- Bi3AsTe3 [P2_1/m, no. 11], (010)-oriented surface, 8.6 Å thick film: PBEsol electron affinity 4.60 eV
- Ti6NO2 [P-31m, no. 162]: SCAN+rVV10 density of states within about 0.4 eV of the Fermi level 0.632 states/eV per atom
- ordered Cd0.8Hg0.2Se [I-4m2, no. 119]: PET-OMat-S (machine-learned potential) (remark: without LO-TO splitting) top optical phonon 182 cm⁻¹
- NiCu2Al2 [R3m, no. 160], neutral Cu on the Al site (Cu_{Al}) (next to 6 Al and 6 Cu), 35-atom host supercell, chemical potentials taken from the elemental phases: r²SCAN defect formation energy -0.23 eV
- Ba4Te3SeS4 [Cm]: r²SCAN+D3(BJ) energy of formation -1.58 eV per atom
- Mo4Cr3 [I4/mmm, no. 139], (100)-oriented surface, 4.5 Å thick film: HSE06 (remark: doubtful: it includes the strain energy of another functional's geometry) surface energy 3.50 J/m²
- Ga2Al5Sb7 [R3m, no. 160], Pb at the Al position (Pb_{Al}) (site 3 of 5), with 20% lead: r²SCAN (remark: doubtful: the moment doesn't fit the electron count, so bands are partly filled on this k-mesh) net spin moment of the cell 0.568 μB, largest spin moment on one atom 0.123 μB
- Ba2CaUO6 [P2_1/c, no. 14], (010)-oriented surface, 6.1 Å thick film: HSEsol ionization potential 5.42 eV
- Be12Pd [I4/mmm], Ni substituting for Pd, 1 in 4: r²SCAN+rVV10 density of states within about 0.4 eV of the Fermi level 0.158 states/eV per atom
- Hf6MnVN2 [Amm2, no. 38]: HSE06 computed band gap 0.00 eV
- silver tetrabromomercurate (Ag2HgBr4) [I-42m, no. 121], Se at the Br position (Se_{Br}), sublattice concentration 1/20: LDA net spin moment of the cell 0.999 μB, largest spin moment on one atom 0.453 μB
- B2NAs [C2, no. 5], nanosheet, N = 2 layers: rev-vdW-DF2 cleavage energy 0.30 J/m²
- Hf2ZrTiSe8 [P1, no. 1], Sb at the Se position (Sb_{Se}) (site 4 of 8), sublattice concentration 1/16: r²SCAN+D3(BJ) lattice constant a 3.709 Å, lattice constant b 6.411 Å, lattice constant c 12.87 Å, mean distance from the doped site to its 3 nearest neighbours 2.904 Å, change in volume per atom -0.074 %
- V2CdCl6 [C2/m], sheet, 1 layer: r²SCAN (remark: not the ground state) electron affinity 3.08 eV
- WMo2SSe5 [Cm, no. 8], nanosheet, N = 2 layers: TASK computed band gap 1.50 eV
- Ca5Ag [P4/mmm, no. 123], (101)-oriented surface, 11.0 Å thick film: PBEsol surface energy 0.66 J/m²
- LiTaRuSi [F-43m, no. 216], (110)-oriented surface, 6.4 Å thick film: PBEsol surface energy 2.39 J/m²
- ZnPbAsSb [I2_12_12_1, no. 24]: vdW-DF2 volume 34.2 Å³ per atom
- Pd2AsTe [P2_1/c, no. 14], (010)-oriented surface, 16.1 Å thick film: r²SCAN mean distance to the nearest neighbour 2.547 Å, distance between the film's outermost nuclei 15.51 Å, shortest distance between two atoms 2.413 Å
- PdSeICl [P-1, no. 2], nanosheet, layer number N = 1: HSEsol computed smallest direct gap 2.185 eV
- PtPdCu6 [P4/mmm, no. 123], Zn at the Pd position (Zn_{Pd}), sublattice concentration 1/4: r²SCAN+rVV10 (remark: doubtful: it includes the strain energy of another functional's geometry) substitution energy -0.08 eV
- Zr3Rh2NiGa3 [P-62m, no. 189]: r²SCAN density of states within about 0.2 eV of the Fermi level 0.510 states/eV per atom
- InGaNAs [Pmc21], (110) surface, 6.6 Å film: PBEsol ionization potential 5.21 eV
- MoFe2Pt3 [P4/mmm], (110) surface, 7.6 Å film: WC (remark: doubtful: it includes the strain energy of another functional's geometry) surface energy 2.76 J/m²
- Pt4NiCu4 [I4/mmm, no. 139], (001)-oriented surface, 7.3 Å thick film: r²SCAN surface energy 1.99 J/m²
- Hf3AlN [Cmcm, no. 63], Pb at the Al position (Pb_{Al}), sublattice concentration 1/6: AM05 (remark: doubtful: it includes the strain energy of another functional's geometry) substitution energy 0.83 eV
- ZnB2CrO6 [R-3]: r²SCAN (remark: doubtful: the average over energy may be far from the value at the Fermi level itself, and can even change the other way) density of states within about 0.4 eV of the Fermi level 0.196 states/eV per atom, spin polarisation near the Fermi level 99.17 %
- ordered PbS0.2Se0.8 [I4/m, no. 87], (100)-oriented surface, 9.6 Å thick film: HSE06 electron affinity 3.38 eV
- PtPdSi2 [P2_1/m, no. 11], biaxially strained by -2% in the ordered crystal's own (100) plane: rSCAN density of states within about 0.4 eV of the Fermi level 0.236 states/eV per atom
- SrTeSe [Cc, no. 9]: HSE06 computed band gap 1.15 eV
- LaSc2NO2 [P-3m1, no. 164]: PBEsol volume 12.5 Å³ per atom
- Co2Ni [I4_1/amd, no. 141]: EV93 net moment 1.35 μB per atom